| Crystal | Space group | System | Functional | Remark | Result |
|---|---|---|---|---|---|
| adsorbed layer of C2H5 on Al-terminated Ni2Al3(10-11) | - | surface cell area 1.21 nm² | rev-vdW-DF2 | a forced packing, past saturation | surface work function at 9.1 adsorbates/nm² 4.26 eV; average Bader charge per adsorbate at a coverage of 9.1 nm⁻² -0.69 e; surface work function at 9.9 adsorbates/nm² 4.19 eV; average Bader charge per adsorbate at a coverage of 9.9 nm⁻² -0.69 e |
| TiSi2(C54)(001), rearranged from the bare surface, at 11.5 adsorbed N per nm² | - | 1.57 nm² surface cell | RPBE//r2SCAN+rVV10 | a rebuilt layer, which a real surface needn't reach | work function (WF) 4.33 eV; work function change relative to the unmodified surface 0.04 eV |
| bare Ru(10-10) following bromine adsorption, 1.1 × 10¹⁴ cm⁻² Br added | - | 0.92 nm² surface cell | r2SCAN+rVV10 | r2SCAN+rVV10's magnetism here may be an artefact; this method missed its lab check on level shifts | work function (WF) 4.98 eV; work function change relative to the unmodified surface 0.12 eV |
| NH2 adlayer on the Si/Ti-terminated Ti5Si3(0001) surface | - | surface cell area 1.44 nm² | rev-vdW-DF2 | the program warned about an electronic state | surface work function at 6.9 adsorbates/nm² 3.11 eV; average Bader charge per adsorbate at a coverage of 6.9 nm⁻² -0.65 e; surface work function at 8.3 adsorbates/nm² 2.71 eV; average Bader charge per adsorbate at a coverage of 8.3 nm⁻² -0.69 e; surface work function at 9.7 adsorbates/nm² 2.81 eV; average Bader charge per adsorbate at a coverage of 9.7 nm⁻² -0.69 e |
| O adsorbed on clean ZrN(100), coverage 14.3 nm⁻² | - | 0.84 nm² surface cell | rev-vdW-DF2//r2SCAN+rVV10 | a rebuilt layer, which a real surface needn't reach; the slab may be too thin | work function (WF) 5.92 eV; work function change relative to the unmodified surface 3.19 eV |
| intermetallic Cu2Al3 | No. 164 | unsupported 1.84-nm-thick nanosheet with (10-10) faces, made, 16-atomic-layer slab with two Al-terminated surfaces | PBEsol on rescaled r2SCAN geometries | this method missed its lab check on elements' work functions | WF 4.33 eV |
| Ta2N | P-3m1 | free-standing 1.47 nm thick (0001) film, 9 atomic layers, both faces Ta-terminated and cut 1.26 Å above the next N layer | DFT-r2SCAN | this method missed its lab check on elements' work functions | WF 4.87 eV |
| bare Ir(100) following chlorine adsorption, 10.2 × 10¹⁴ cm⁻² Cl added | - | 1.18 nm² surface cell | rev-vdW-DF2//r2SCAN+rVV10 | r2SCAN+rVV10 missed its lab check on level shifts | work function (WF) 5.77 eV; work function change relative to the unmodified surface -0.03 eV |
| bare W(100) following fluorine adsorption, 15.0 × 10¹⁴ cm⁻² F added | - | 0.80 nm² surface cell | RPBE//r2SCAN+rVV10 | r2SCAN+rVV10 missed its lab check on level shifts; r2SCAN+rVV10's magnetism here may be an artefact | work function (WF) 6.08 eV; work function change relative to the unmodified surface 1.90 eV |
| PdSi | Pnma | free-standing 1.38 nm thick (010) film, 8 atomic layers | RPBE on rescaled r2SCAN geometries | this method missed its lab check on elements' work functions | WF 4.50 eV |
| initially bare Cu(100), after adsorbing 23.7 F per nm² | - | 1.01 nm² cell | RPBE//r2SCAN+rVV10 | a rebuilt layer, which a real surface needn't reach; r2SCAN+rVV10 missed its lab check on level shifts | work function (WF) 6.35 eV; work function change relative to the unmodified surface 2.01 eV |
| intermetallic IrAl | No. 221 | unsupported Ø 2 nm nanowire with [111] axial orientation, made, 122 atoms per unit cell, composition Al61Ir61 | PBEsol on rescaled r2SCAN geometries | this method missed its lab check on elements' work functions | WF 5.00 eV |
| W2N | I41/amd | free-standing 0.39 nm thick (001) film, 6 atomic layers, both faces W-terminated and cut 0.14 Å above the next N layer | DFT-r2SCAN | this method missed its lab check on elements' work functions | WF 3.42 eV |
| bare Nb(110) following fluorine adsorption, 9.8 × 10¹⁴ cm⁻² F added | - | 0.92 nm² surface cell | RPBE//r2SCAN+rVV10 | r2SCAN+rVV10 missed its lab check on level shifts | work function (WF) 4.40 eV; work function change relative to the unmodified surface 0.02 eV |
| MoP | P-6m2 | free-standing 0.65 nm thick (11-20) film, 4 atomic layers, with 5.6 N atoms/nm² adsorbed in an ordered layer on the top face | DFT-r2SCAN | this method missed its lab check on elements' work functions; magnetic here, unlike the bulk, perhaps spuriously | mean work function φ (upper and lower surfaces) 4.83 eV |
| hafnium nitride HfN | No. 225 | unsupported 0.68-nm-thick nanosheet with (100) faces, made, thickness of 3 atomic planes | PBEsol on rescaled r2SCAN geometries | this method missed its lab check on elements' work functions | WF 2.26 eV |
| NbAs | I41md | free-standing 0.68 nm thick (112) film, 6 atomic layers, unlike faces with the top one Nb-terminated, with 3.2 O atoms/nm² adsorbed in an ordered layer on the top face | PBEsol on rescaled r2SCAN geometries | this method missed its lab check on elements' work functions | mean work function φ (upper and lower surfaces) 4.60 eV |
| bare Rh(111) following chlorine adsorption, 8.0 × 10¹⁴ cm⁻² Cl added | - | 0.75 nm² surface cell | RPBE//r2SCAN+rVV10 | r2SCAN+rVV10 missed its lab check on level shifts; r2SCAN+rVV10's magnetism here may be an artefact | work function (WF) 5.60 eV; work function change relative to the unmodified surface 0.61 eV |
| initially bare VN(100), after replacing 3.0 N per nm² by 3 Cl each | - | 0.67 nm² cell | RPBE//r2SCAN+rVV10 | a rebuilt layer, which a real surface needn't reach; its electronic state is in doubt | work function (WF) 4.94 eV; work function change relative to the unmodified surface 1.44 eV |